Calculated properties

(110) Ca4Au5In surface [#123], d_slab = 7.6 Å by hybrid DFT (HSE06) -> calculated energy band gap 0.00 eV
In3Ga3SSe5 [#8] by r2SCAN+rVV10 -> calculated energy band gap 1.12 eV
(110) YbCeSe3 surface [#63], d_slab = 3.8 Å by DFT (r2SCAN) (remark: 4f levels left out) -> calculated energy band gap 0.60 eV
TiSe, (11-20) film, about 8 Å thick by BLYP -> calculated energy band gap 0.00 eV
Ga2PSb [C2/m], (010) surface, 3.7 Å film by DFT (r2SCAN) -> calculated energy band gap 0.00 eV
(110) Ca2AuGa surface [#225], d_slab = 10.2 Å by DFT (PBEsol) -> calculated energy band gap 0.00 eV
Nb2TaW6 [#12] by hybrid DFT (HSE06) -> calculated energy band gap 0.00 eV
Fe2Ga2S5 [#194], nanosheet, 2-layer stack by r2SCAN+rVV10 (remark: not the ground state) -> calculated energy band gap 0.00 eV
(001) Ru2CuAl3 surface [#51], d_slab = 12.6 Å by HSE12s -> calculated energy band gap 0.00 eV
Hf3IrAu2Al3 [#189] by HISS -> calculated energy band gap 0.00 eV
(110) NiAu3 surface [#123], d_slab = 8.2 Å by hybrid DFT (HSE06) -> calculated energy band gap 0.00 eV
Na2TiO3, (001)-oriented film, ca. 8 Å thick, outermost sodium exchanged for silver by DFT (r2SCAN) -> calculated energy band gap 2.80 eV
FeNi2 [Cmcm] by PBEsol+DMFT -> calculated energy band gap 0.00 eV
Ba2ZnIn, (110)-oriented film, ≈14-Å-thick layer by hybrid DFT (HSE06) -> calculated energy band gap 0.00 eV
Ir5CoAl4, (110)-oriented film, ≈8-Å-thick layer by HISS -> calculated energy band gap 0.00 eV
HfZr3CN3 [P4mm] by rev-vdW-DF2 -> calculated energy band gap 0.00 eV
Ca3PBrCl2 [#123] by hybrid DFT (HSE06) -> calculated energy band gap 2.66 eV
(001) BaCaPt surface [#129], d_slab = 16.1 Å by hybrid DFT (HSE06) -> calculated energy band gap 0.00 eV
(11-20) KCdBiCl6 surface [#149], d_slab = 3.5 Å by HSE12s -> calculated energy band gap 3.91 eV
LaY4Au5, (110) film, about 10 Å thick, with Cu for the outermost Au by HSEsol -> calculated energy band gap 0.00 eV
(11-20) K4CdBi2 surface [#166], d_slab = 15.2 Å by DFT (PBEsol) -> calculated energy band gap 0.23 eV
(100) YNi4Sb2 surface [#136], d_slab = 7.4 Å by hybrid DFT (HSE06) -> calculated energy band gap 0.00 eV
Cd4Te3Se [#8] by hybrid DFT (HSE06) -> calculated energy band gap 1.30 eV
Cs2CuAuCl2Br4 [I4/mmm], (100) surface, 11.2 Å film by hybrid DFT (HSE06) -> calculated energy band gap 1.49 eV